Calculated properties

Formula, Symmetry, Functional, Largest spin moment on one atom [μB]
SnMn2Mg3Br18, P-1, HSE06, 3.688
ReAgKCl6, P312, PBEsol, 2.089